Computed values

With rev-vdW-DF2, we obtain for SiF₃ adsorbed on the Co/Si-terminated CoSi₂(110) surface a minimum adsorbate–surface Si–Co distance of 2.25 Å and a max. F-Si bond length (adsorbate) of 1.62 Å.